First-principles data

formula  theory  remark  result
pseudomorphic Fe on Nb(110)  rev-vdW-DF2  the same calculation in r2SCAN+rVV10 missed its lab check on wetting  energy per atom to add monolayer 1 from the unstrained bulk metal (negative if it wets) 0.30 eV; energy per atom to add monolayer 2 from the unstrained bulk metal 0.20 eV; energy per atom to add monolayer 3 from the unstrained bulk metal 0.41 eV; change in surface energy from the first monolayer, against the bulk metal 0.62 J/m²; binding energy per atom of the first monolayer against free atoms (positive if bound) 4.74 eV; energy per atom to bury the first monolayer under the substrate's top layer -0.01 eV
Co(0001) substrate with a pseudomorphic Fe coating  rev-vdW-DF2  the same calculation in r2SCAN+rVV10 missed its lab check on wetting; a layer relaxed to another structure in this method  energy per atom to add monolayer 1 from the unstrained bulk metal (negative if it wets) 0.20 eV; energy per atom to add monolayer 2 from the unstrained bulk metal 0.12 eV; change in surface energy from the first monolayer, against the bulk metal 0.59 J/m²; binding energy per atom of the first monolayer against free atoms (positive if bound) 4.84 eV; energy per atom to bury the first monolayer under the substrate's top layer -0.04 eV